Calculated properties

## monoclinic CuGe2Sb2As in Cm
r2SCAN+SOC results
remark: doubtful: it includes the strain energy of another functional's geometry
energy of mixing ΔE_mix (reference states: CuGe2As3 and CuGe2Sb3, both in space group Imm2): -5.206 meV per atom